{"compound": "Ti3FeS6", "space_group": "P-31c", "system": "neutral Ti interstitial, 40-atom cell", "method": "r2SCAN-L", "remark": "doubtful", "near-Fermi-level density of states (DOS, window half-width ≈ 0.4 eV) [states/eV per atom]": 0.597, "spin polarization near the Fermi level [%]": -45.49, "total magnetic moment per cell [Bohr magnetons]": 11.2, "maximum spin magnetic moment on a single atom [Bohr magnetons]": 3.180}
{"compound": "aluminum manganese tungsten oxide (Al2MnWO8)", "space_group": "Cmmm", "system": "neutral Mn_Al, 48-atom cell, from the pure elements", "method": "hybrid DFT (HSE06)", "remark": "doubtful: it includes the strain energy of another functional's geometry", "formation energy E_f [eV]": 3.24}
{"compound": "scandium aluminum nitride (Sc5Al3N8)", "space_group": "P2/m", "method": "hybrid DFT (HSE06)", "calculated largest energy gap near the Fermi level [eV]": 1.492, "calculated HOMO-LUMO energy gap ΔEHL [eV]": 1.492}
{"compound": "strontium lanthanum platinum phosphide (SrLaPt2P2)", "space_group": "P63/mmc", "system": "neutral Pt_i, 48-atom cell, from the pure elements", "method": "PET-OMat-S (machine-learned potential)", "formation energy E_f [eV]": 0.87}
{"compound": "calcium tin selenide (CaSn4Se6)", "space_group": "Cmm2", "method": "PET-OMat-S (machine-learned potential)", "cell volume per atom [Å³/atom]": 28.3}
{"compound": "Hf4Ti3N7", "space_group": "R3m", "system": "O substituting for N (site 7 of 7), 14.3% O", "method": "DFT (r2SCAN)", "near-Fermi-level density of states (DOS, window half-width ≈ 0.4 eV) [states/eV per atom]": 0.377}
{"compound": "HP-LaPdSn(10-10) slab", "system": "13.1 Å film", "method": "r2SCAN+SOC", "calculated Eg [eV]": 0.00}
{"compound": "chalcopyrite MgSiAs2", "system": "Pd_Si, 1 in 16", "method": "TASK", "total magnetic moment per cell [Bohr magnetons]": 1.989, "maximum spin magnetic moment on a single atom [Bohr magnetons]": 0.524}
{"compound": "W5Mo3 intermetallic", "space_group": "R32", "method": "EAM (force field)", "lowest ω_opt(Γ) (< 0 if imaginary) [cm^-1]": 108.3}
{"compound": "Ba4N2HBr", "space_group": "R-3m", "system": "neutral H vacancy, 32-atom cell, from the pure elements", "method": "r2SCAN+D3(BJ)-ATM", "formation energy E_f [eV]": 1.10}
{"compound": "calcium lanthanum telluride (CaLa4Te5)", "space_group": "I4/mmm", "system": "neutral La_Te (next to 4 Ca and 2 La), 50-atom cell, from the pure elements", "method": "DFT (r2SCAN)", "formation energy E_f [eV]": 6.48}
{"compound": "lithium iron aluminum oxide (LiFeAl2O6)", "space_group": "C2/m", "system": "(010) face, 12.6 Å film", "method": "HISS", "remark": "not the ground state", "ionisation energy [eV]": 7.92}